V8Mo in I4/mmm / OFR2 / calculated E_g 0.00 eV
Al2Mo2AgCu3 in P4mm / GGA-PBEsol / V/N 13.8 Å^3/atom
C2N2S2Se in Pnma, at 0.5 gigapascals / N12 / effective mass of electrons 0.79 m_e
Sr2NiTeO6 in Immm, up-up-down spin configuration / LDA (VWN) / net magnetic moment μ 0.07 μ_B/atom
SrFeRuO6 in P-31m / HSE (remark: doubtful: the run may have ended in a false, metastable or unconverged electronic or spin state) / net magnetic moment μ 0.33 μ_B/atom
Ti4ZrFe5 in P4/mmm / GGA-PBEsol (remark: without LO-TO splitting) / highest phonon wavenumber at q = 0 (without LO–TO splitting) 384 cm⁻¹
HfTa2C in Cmmm / GGA-PBEsol / density of states N(E) averaged over approximately E_F ± 0.2 eV 0.473 states/eV per atom / Fermi-surface average of v_F 4.216 10⁵ m/s
Ba3Ga4Sn2 in C2/m / SevenNet-l3i5 (machine-learned potential) / frequency of the lowest Γ-point optical mode (negative values denote imaginary frequencies) 36.69 cm⁻¹
C16H6Cl2N4 in P2_1/c, at 1 gigapascals / rVV10 (remark: doubtful: the cell may not be fully relaxed) / effective mass of electrons 1.92 m_e
TlZnI3 in C2/m / AK13 / effective mass of electrons 1.07 m_e
wurtzite indium arsenide in P6_3mc, applied [0001]–[1-100] shear of +6.75% / r²SCAN / mean nearest-neighbour distance 2.633 Å / min. As–1NN distance 2.631 Å / distance from As to its farthest first-shell neighbor 2.664 Å
Mg2Ni3O8 in C2/m / B3PW91 / calculated direct gap E_g,dir 2.910 eV
SrPd4O8 in R-3m / WC (remark: doubtful: the cells may be in different spin or electronic states, so their differences needn't come from the stated change) / density of states N(E) averaged over approximately E_F ± 0.4 eV 0.795 states/eV per atom
Ti3Ru5 in Cmmm / MACE-MPA-0 (machine-learned potential) / frequency of the lowest Γ-point optical mode (negative values denote imaginary frequencies) 59.95 cm⁻¹
SrAg2SnS3Se in P1 / optPBE-vdW / lowest photon energy hν with α ≥ 10 μm⁻¹ 2.072 eV / spectral reflectance at 589 nm 29.57 % / index of refraction at 589 nm 3.302 / extinction coefficient at 589 nm 0.496 / index of refraction at 193 nm 1.831 / extinction coefficient at 193 nm 1.954
NbVBr6 in P-31m / r2SCAN+D3(BJ) / E_f -1.33 eV/atom